compound & symmetry & system & method & remark & result \\
\hline
single-layer MoS2 in contact with ZrN(100) & - & - & r2SCAN+rVV10 & - & unrelaxed work of separation 1.23 J/m²; spacing 2.85 Å; work function of the contact 2.21 eV; change of vacuum level on adding the sheet 2.25 eV \\
single-layer SnSe2 in contact with Nb2CS2 & - & - & r2SCAN+rVV10 with HSE06 band edges & this method failed a lab check: a barrier's change between two contacts, against spectra & electron barrier 0.631 eV; hole barrier 0.804 eV \\
P63mc ZnO(10-10)/P42/mnm ZnF2(110) junction & - & - & r2SCAN+rVV10 & - & work of separation 1.15 J/m²; shortest distance across 1.95 Å; interface dipole -0.931 eV \\
R-3m PdCoO2(0001) on Fd-3m Bi2Ru2O7(111) & - & - & r2SCAN+rVV10 & - & shortest distance across 1.99 Å \\
Ge/GaAs0.0625P0.4375Sb0.5 interface on Ge(110) & - & - & HSE06 + SOC & this method failed a lab check: barrier for electrons & electron barrier from the first layer into the second 0.145 eV \\
Pnma NaMgF3(001) on Pnma YScO3(100) & - & - & r2SCAN+rVV10 with HSE06 band edges & - & valence offset (film less substrate) -3.67 eV; conduction offset (film less substrate) -0.365 eV \\
Fm-3m ZrO2(110)/P-1 In4Sn3O12(001) junction, coincidence cell 2 & - & - & r2SCAN+rVV10 & - & work of separation 1.87 J/m²; shortest distance across 2.04 Å; interface dipole -0.726 eV \\
amorphous Al0.9Zr0.1O0.94N0.4 on 4H-SiC & - & - & dielectric-dependent PBE0 & a learned potential made the glass & calculated insulator gap 5.30 eV \\
Ga0.8125Al0.1875N/In0.0625Al0.875Ga0.0625N interface on Ga0.8125Al0.1875N(0001) & - & - & HSE06 + SOC & - & electron barrier from the first layer into the second 0.673 eV; calculated first layer's gap 3.60 eV; calculated second layer's gap 4.69 eV \\
Mg2ZnSeS2 & Cmc21, orthorhombic & (3 1 0)-oriented surface & r2SCAN meta-GGA & - & surface energy 0.53 J/m² \\
F-43m InP(110) on Pca21 ZrO2(110) & - & - & r2SCAN+rVV10 with HSE06 band edges & - & valence offset (film less substrate) 2.54 eV; conduction offset (film less substrate) -1.58 eV \\
NH4NaLi2Lu3Be2F17 & R3, rhombohedral & - & r2SCAN meta-GGA & - & density 4.88 g/cm³; cohesive energy 5.01 eV/atom \\
P-1 CaGe2O5(10-1) on I41/amd TiO2(101) & - & - & r2SCAN+rVV10 with HSE06 band edges & - & valence offset (film less substrate) 0.188 eV; conduction offset (film less substrate) 1.27 eV \\
MnFe4CoRh2 & P4/mmm, tetragonal & - & r2SCAN meta-GGA & - & density 8.85 g/cm³; energy above competing phases 18 meV/atom; cohesive energy 4.92 eV/atom; states at Fermi level 0.28 per eV per atom \\
PbHg3CdZn4Sn3O16 & P1, triclinic & - & r2SCAN meta-GGA & - & hole mass in the heaviest direction 6.33 mₑ; holes' distance to the next band at their edge 0.06 eV; holes' least distance to the next band, among the states near their edge 0.01 eV; distance from the holes' edge to the other spin's 0.00 eV \\
Fm-3m TiN(100)/Cmc21 WP2(010) junction & - & - & r2SCAN+rVV10 & - & work of separation 1.18 J/m²; shortest distance across 2.55 Å; contact potential -2.23 eV \\
CaCo2O4 & P21/m, monoclinic & - & r2SCAN meta-GGA & - & density 4.95 g/cm³; energy above competing phases -36 meV/atom; cohesive energy 5.19 eV/atom \\
Pnma CaZrO3(001) on Pnma YScO3(001) & - & - & r2SCAN+rVV10 with HSE06 band edges & - & valence offset (film less substrate) -0.522 eV; conduction offset (film less substrate) -1.19 eV \\
Fm-3m BaO(100) on Pm-3m SrTiO3(100), fit 2 & - & - & r2SCAN+rVV10 with HSE06 band edges & - & valence offset (film less substrate) 0.447 eV; conduction offset (film less substrate) 0.339 eV \\
ThNi4Al & Cmmm, orthorhombic & - & r2SCAN meta-GGA & - & volume 14.4 Å³ per atom \\
Pm-3m CoAl(110) contact to P-31m Li2ZrF6(10-10) & - & - & r2SCAN+rVV10 with HSE06 band edges & this method failed a lab check: a barrier's change between two metals on one substrate & electron barrier 2.90 eV; hole barrier 6.08 eV \\
Hf4Zr2O11 & P-1, triclinic & - & r2SCAN meta-GGA & - & net moment 0.00 μB per atom \\
P4/mmm FePt(100)/P42/nmc ZrO2(100) junction & - & - & r2SCAN+rVV10 & this method failed a lab check: work of separation & work of separation 2.00 J/m² \\
YRh6Ge4 & P-6m2, hexagonal & - & r2SCAN meta-GGA & - & volume 15.4 Å³ per atom \\